{"compound": "near-interfacial N_i defect in an a-HfO2/a-InGaZn4O7 stack", "system": "0.6 Å into the amorphous HfO2 from interface 2, bonded to 3 O at charge +5, bonded to 1 Hf + 1 In + 1 O + 1 Zn at charge -1", "method": "r2SCAN", "remark": "one site in one model; one charge is only metastable; includes a wider rearrangement of the stack; the same calculation in HSE06 missed its lab check", "(+1/0) charge transition level above the a-InGaZn4O7 VBM [eV]": 1.57}